Simulation summary

Formula & Symmetry & System & Theory & Atomic volume [Å³/atom] \\
\hline
ZrMoRu$_2$N$_2$ (zirconium molybdenum ruthenium nitride) & P4mm, No. 99 & under 4 GPa pressure & LDA & 12.1 \\
Ag$_2$In intermetallic & P6$_3$/mmc, No. 194 & - & WC & 18.6 \\